{"compound": "a shorted capacitor of polar (Pca21) Hf0.5Zr0.5O2 (001) between Zr(0001) electrodes", "system": "8 cation planes thick, ordered alloy, hcp Zr strained to fit the film, abrupt single-domain model, polarization counted from cubic fluorite, polarized from bottom to top, with one O moved from the film's outermost layer into the electrode at the top interface, one per 79 Å², neutral cell", "method": "r2SCAN+rVV10", "remark": "this method missed its lab check; the electrode is strained by up to 6.6%; an electrode reconstructed", "energy to move that O into the electrode [eV]": -0.23}
{"compound": "a shorted capacitor of polar (Pca21) HfO2 (001) between IrAl(110) electrodes", "system": "8 cation planes thick, CsCl-type IrAl strained to fit the film, abrupt single-domain model, polarization counted from cubic fluorite, polarized from bottom to top, with one O moved from the film's outermost layer into the electrode at the top interface, one per 79 Å², neutral cell", "method": "PBEsol with a finer k-mesh on r2SCAN+rVV10 geometries", "remark": "the same calculation in r2SCAN+rVV10 missed its lab check", "energy to move that O into the electrode [eV]": 3.62}
{"compound": "ferroelectric Pca2_1 ZrO2(001) film sandwiched between Ru(0001) electrodes under short-circuit conditions", "system": "8 cation planes thick, hcp Ru strained to fit the film, abrupt single-domain model, polarization counted from cubic fluorite, polarized from bottom to top, with one O moved from the film's outermost layer into the electrode at the top interface, one per 80 Å², neutral cell", "method": "PBEsol with a finer k-mesh on r2SCAN+rVV10 geometries", "remark": "the same calculation in r2SCAN+rVV10 missed its lab check; the electrode is strained by up to 5.5%; includes a slide or shear of the stack", "energy to move that O into the electrode [eV]": 3.98}